| compound | space group | theory | calculated gap in the Hubbard-I limit, where it is zero or a 4f level sets it [eV] |
|---|---|---|---|
| Ca3EuO4 | P4/mmm, no. 123 | PBEsol with Hubbard-I f levels | 0.80 |